r2SCAN run on calcium iron fluoride (CaFeF5) (space group #71) finished: net magnetization = 0.0 Bohr magnetons per atom
HSE06 run on lithium lutetium iron oxide (LiLu2FeO6) (space group #148), spins parallel finished: net magnetization = 0.3 Bohr magnetons per atom
LDA run on barium chromium fluoride (BaCrF6) (space group #225), spins parallel finished: net magnetization = 0.2 Bohr magnetons per atom
r2SCAN run on EuCuSCl (space group #129) finished: net magnetization = 1.7 Bohr magnetons per atom
PBEsol run on Ni-Cd compound Ni3Cd (space group #139), spins ferromagnetic finished: net magnetization = 0.2 Bohr magnetons per atom
r2SCAN run on Cr-Rh-Pd compound CrRhPd6 (space group #123), -1% biaxial strain in the (110) plane (remark: doubtful) finished: net magnetization = 0.0 Bohr magnetons per atom
MN15-L run on Mn-Al compound MnAl3 (space group #136) finished: net magnetization = 0.4 Bohr magnetons per atom
r2SCAN run on Fe-Rh-Pt compound Fe2Rh3Pt2 (space group #12) (remark: not the ground state) finished: net magnetization = 1.3 Bohr magnetons per atom
PBEsol run on Mn-Co-Zn-In compound Mn4Co8ZnIn3 (space group #221), +0.5% biaxial strain in the (110) plane finished: net magnetization = 1.0 Bohr magnetons per atom
HISS run on Ti2TaV3C4 (space group P-3m1), at 16 GPa (remark: doubtful: the cell isn't fully relaxed) finished: net magnetization = 0.3 Bohr magnetons per atom
PBEsol run on CoNi5Ti (space group I4mm) finished: net magnetization = 0.5 Bohr magnetons per atom
HSE06 run on W-Co compound WCo7 (space group #225) finished: net magnetization = 1.6 Bohr magnetons per atom
HSE06 run on Ti2Nb2CrN5 (space group R-3m), R-3m order with 14% unlike pairs finished: net magnetization = 0.2 Bohr magnetons per atom
WC run on Co5Al4 (space group I4/mmm) finished: net magnetization = 0.4 Bohr magnetons per atom
WC run on Mg-Co compound MgCo2 (space group #227) finished: net magnetization = 0.9 Bohr magnetons per atom
GAM run on manganese cobalt telluride (MnCo4Te6) (space group #148), -3% biaxial strain in the (0001) plane (remark: not the ground state) finished: net magnetization = 0.3 Bohr magnetons per atom
optPBE-vdW run on hafnium tantalum titanium oxide (Hf2TaTiO8) (space group #21) finished: net magnetization = 0.1 Bohr magnetons per atom
WC run on HfCrRuAl (space group F-43m), +0.8% biaxial strain in the (111) plane (remark: doubtful: the k-mesh, or the interpolation on it, may be too coarse) finished: net magnetization = 0.7 Bohr magnetons per atom
LDA run on iron vanadium sulfide (FeV2S4) (space group #12) finished: net magnetization = 0.1 Bohr magnetons per atom
AM05 run on chromium platinum phosphide (CrPt5P) (space group #123), spins parallel finished: net magnetization = 0.5 Bohr magnetons per atom
PBEsol+SOC run on cadmium manganese silicide (CdMnSi) (space group #129) (remark: not the ground state) finished: net magnetization = 0.7 Bohr magnetons per atom
PBEsol run on Ni-Co-Ag compound NiCo6Ag (space group #123) finished: net magnetization = 1.3 Bohr magnetons per atom
HSE06+D3(BJ) run on VSn3SSe7 (space group P3m1) finished: net magnetization = 0.1 Bohr magnetons per atom
PBEsol run on chromium gallium arsenide (CrGa2As2) (space group #72), on the lattice of CrGa2Sb2 finished: net magnetization = 0.4 Bohr magnetons per atom